First-principles data

Task: estimate the r2SCAN meta-GGA result for orthorhombic Ba₂CuAg in Amm2, #38.
Answer: Cu–Ag nearest-neighbor distance 2.76 Å, Ba–Cu nearest-neighbor distance 3.35 Å and Ba–Ag nearest-neighbor distance 3.37 Å